## V_O near the SiO₂/polar-face 4H-SiC interface (model 3), C-face (0001̄) 4H-SiC/a-SiO₂ interface 2, site 5.2 Å into the SiO₂, bonded to 2 Si
r²SCAN results
remark: one site in one model; shallow levels aren't counted
equilibrium defect charge at EF − EV = 0, referenced to the 4H-SiC valence band: 2 e
q at EF = E_CBM (4H-SiC): 0.00 e